Calculated properties

Within RPBE, BeZnSeTe in P3m1 ((0001) biaxial strain, ε = +1.5%) is found to have a hole eff. mass (directional harmonic avg.) of 0.312 m_0.